Computed values

According to r2SCAN+U, NiTi(PO₄)₂ (space group C2/m) has a mass density of 3.80 g/cm3 and an energy relative to the most stable decomposition products of 30 meV atom⁻¹.